Simulation summary

Al1 C1 Nb1 Sc2 (space group P4/mmm, #123) was studied in r²SCAN+SOC, where its formation energy equals -0.57 eV per atom.
Within r²SCAN+D3(BJ), F8 Mg1 Nb1 O2 V1 (space group Cm, #8) is found to have a formation energy of -3.21 eV per atom.
Ba1 Br2 Cl2 In2 (space group C2/m, #12) was studied in SCAN+rVV10, where its formation energy equals -1.66 eV per atom.
Within r2SCAN, HfNb2C2N (space group P3m1) is found to have a formation energy of -1.08 eV per atom.
Within r2SCAN, Al2 Ca6 O1 (space group C2/m, #12) is found to have a formation energy of -0.79 eV per atom.
Within MACE-MPA-0 (machine-learned potential), pyrite-type titania (space group Pa$\bar{3}$, #205) is found to have a formation energy of -2.98 eV per atom. When TiO2 (phase not stated) is measured, the formation enthalpy is -939.7 kJ/mol (298.15 K).
Ag2 Al1 In1 Se4 (space group I$\bar{4}$, #82) was studied in WC, where its formation energy equals -0.46 eV per atom.
Within HSE06, Au1 Ba1 Mg1 (space group P4/nmm, #129) is found to have a formation energy of -0.53 eV per atom.
Within r²SCAN-L, Cu2 Si1 (space group Immm, #71) (remark: doubtful: it includes the strain energy of another functional's geometry) is found to have a formation energy of 0.09 eV per atom.
Within HSE06, As5 B1 Ga3 In1 (space group R3m, #160) is found to have a formation energy of -0.20 eV per atom.
Within PET-OMat-S (machine-learned potential), Ca2 Cu1 Sr1 (space group P4mm, #99) is found to have a formation energy of 0.00 eV per atom.
Within RPA@r²SCAN, Re1 V1 (space group Pm$\bar{3}$m, #221) is found to have a formation energy of -0.38 eV per atom.
Within PBEsol, TlHgRhI6 (space group P312) is found to have a formation energy of -0.50 eV per atom.
Cs1 Lu1 Se2 (space group P$\bar{3}$m1, #164) was studied in PET-OMat-S (machine-learned potential), where its formation energy equals -1.66 eV per atom.
Within SevenNet-0 (machine-learned potential), Ba2 Br1 H3 (space group P$\bar{3}$m1, #164) is found to have a formation energy of -1.06 eV per atom.
AgSbSn (space group Amm2) was studied in PBEsol, where its formation energy equals 0.06 eV per atom.
Within HSE06, Mg3ZrAg4 (space group P4/mmm) is found to have a formation energy of -0.13 eV per atom.
TaRhCo4 (space group F-43m) was studied in PBEsol, where its formation energy equals -0.19 eV per atom.
Within HSE06, TaNbNi (space group Cmmm) is found to have a formation energy of -0.07 eV per atom.
Ge1 Se1 Sn2 Te2 (space group C2, #5) was studied in r2SCAN, where its formation energy equals -0.21 eV per atom.
Within PBEsol, CdMg4S2Te3 (space group Cm) is found to have a formation energy of -0.92 eV per atom.
Within r²SCAN+D3(BJ)-ATM, α-magnesium sesquicarbide is found to have a formation energy of 0.00 eV per atom. As measured, it has a formation enthalpy of 79.5 kJ/mol (298 K).
Ge3 Si1 Sn4 (space group Pmm2, #25) was studied in rSCAN (remark: doubtful: it includes the strain energy of another functional's geometry), where its formation energy equals 0.11 eV per atom.
Within AM05+SOC, TlInZnSiTe4 (space group I222) (remark: doubtful: it includes the strain energy of another functional's geometry) is found to have a formation energy of -0.19 eV per atom.
Within SOGGA, Cu4 Ga1 Zr1 (space group F$\bar{4}$3m, #216) is found to have a formation energy of -0.17 eV per atom.
Hf1 S3 Se7 Zr4 (space group P3m1, #156) was studied in SevenNet-l3i5+D3(BJ) (machine-learned potential), where its formation energy equals -1.42 eV per atom.
BeHgZnTe3 (space group Imm2) was studied in MS0, where its formation energy equals -0.35 eV per atom.
Within PBEsol, Al2 Te5 (space group I4/m, #87) is found to have a formation energy of -0.29 eV per atom.
Cs1 Hg2 Li2 Rb1 S4 (space group Cmm2, #35) was studied in r2SCAN, where its formation energy equals -1.06 eV per atom.
Within PET-OMAD-S (machine-learned potential), Ir3 Mg1 Zr2 (space group P4/mmm, #123) is found to have a formation energy of -0.73 eV per atom.
In3 Sb2 Te6 Y1 (space group Cm, #8) was studied in PBEsol, where its formation energy equals -0.39 eV per atom.
Cl1 N3 Si1 (space group P2$_{1}$/m, #11) was studied in r2SCAN, where its formation energy equals 0.24 eV per atom.